Calculated properties

DFT (r2SCAN) predicts that an O atom (bonded to 3 Ga at 1.85 to 1.90 Å) in gallium zinc oxide (amorphous, 2 Ga per 1 Zn) (defect-free, melt-quenched sample 6) (remark: such values missed their lab check; a learned potential made the glass) has a quadrupole coupling C_Q of ¹⁷O of 5.74 MHz and a field-gradient asymmetry η of 0.49.
HSE06 on r²SCAN geometries predicts that an O atom (bonded to 1 In and 3 Zn; 3.42 Å from the defect) at an O vacancy with one H 2.4 Å away (charge -1; as H on metal; the missing O was bonded to 2 In, 1 Ga and 1 Zn; the metals nearest to the vacant site are In at 1.7 Å, Ga at 1.9 Å, Zn at 2.3 Å, In at 2.6 Å and Zn at 3.4 Å) in amorphous 1:3:6 indium-gallium-zinc oxide (remark: such values missed their lab check; a learned potential made the glass; it may ionize in a larger cell; metals trap two of the electrons, and in HSE06 such forms are almost never as stable as charge +1) has a quadrupole coupling C_Q of ¹⁷O of -2.29 MHz.
LAK on r²SCAN geometries predicts that an O atom (bonded to 3 Ga; 3.13 Å from the defect) at an O vacancy holding one H (charge -1; as H on metal; the missing O was bonded to 3 Ga; nearest metals Ga at 1.8 Å, Ga at 1.8 Å, Ga at 2.6 Å, Ga at 3.4 Å and Ga at 3.5 Å) in indium gallium oxide (amorphous, 1 In per 5 Ga) (remark: such values missed their lab check; a learned potential made the glass; metals trap two of the electrons, and in HSE06 such forms are almost never as stable as charge +1; includes a lasting rearrangement of the glass) has a quadrupole coupling C_Q of ¹⁷O of 5.99 MHz.
LAK on r²SCAN geometries predicts that an O atom (bonded to 1 Ga and 3 Zn; 2.97 Å from the defect) at an O vacancy (charge 0; the missing O was bonded to 1 Ga and 2 Zn; nearest metals Ga at 1.5 Å, Zn at 1.5 Å, Zn at 1.8 Å, Ga at 3.1 Å and Zn at 3.2 Å) in amorphous Ga-Zn oxide (Ga:Zn = 1:5) (remark: such values missed their lab check; a learned potential made the glass) has a quadrupole coupling C_Q of ¹⁷O of 2.80 MHz.
DFT (r2SCAN) predicts that an O atom (bonded to 2 Ga and 1 Zn; 2.89 Å from the defect) at interstitial H (charge -1; as a hydroxyl; nearest metals Ga at 2.5 Å, In at 2.7 Å, In at 2.9 Å, In at 2.9 Å and In at 3.0 Å) in amorphous In-Ga-Zn oxide (In:Ga:Zn = 3:2:1) (remark: such values missed their lab check; a learned potential made the glass; it may ionize in a larger cell; metals trap two of the electrons, and in HSE06 such forms are almost never as stable as charge +1; includes a lasting rearrangement of the glass) has a quadrupole coupling C_Q of ¹⁷O of 5.63 MHz and a field-gradient asymmetry η of 0.43.
DFT (r2SCAN) gives an O atom (of a hydroxyl; neighbours In at 2.08 Å (which has 5 O), In at 2.10 Å (5 O); H at 0.997 Å; 1.0 Å from the defect) at interstitial H (charge +1; as a hydroxyl; nearest metals Zn at 2.5 Å, In at 2.6 Å, In at 2.7 Å, In at 3.1 Å and Zn at 3.1 Å) in indium zinc oxide (amorphous, 2 In per 1 Zn) (remark: such values missed their lab check; a learned potential made the glass; includes a lasting rearrangement of the glass; the sign means little, as η is near 1) a quadrupole coupling C_Q of ¹⁷O of 5.52 MHz and a field-gradient asymmetry η of 0.85.
LAK on r²SCAN geometries predicts that an O atom (bonded to 2 In and 1 Zn; 3.61 Å from the defect) at an O vacancy (charge +2; the missing O was bonded to 2 Ga and 1 Zn; nearest metals Zn at 2.1 Å, Ga at 2.4 Å, Zn at 2.9 Å, Ga at 2.9 Å and In at 3.1 Å) in amorphous InGaZnO$_4$ (a-InGaZnO$_4$) (remark: such values missed their lab check; a learned potential made the glass) has a quadrupole coupling C_Q of ¹⁷O of 3.57 MHz.
LAK on r²SCAN geometries gives an O atom (bonded to 2 Ga; 2.79 Å from the defect) at an O vacancy holding one H (charge -1; as H on metal; the missing O was bonded to 2 In, 1 Ga and 1 Zn; nearest metals In at 2.1 Å, Zn at 2.1 Å, Ga at 2.3 Å, In at 2.9 Å and Ga at 3.4 Å) in amorphous 2:3:1 indium-gallium-zinc oxide (remark: such values missed their lab check; a learned potential made the glass; it may ionize in a larger cell; metals trap two of the electrons, and in HSE06 such forms are almost never as stable as charge +1) a quadrupole coupling C_Q of ¹⁷O of -4.53 MHz.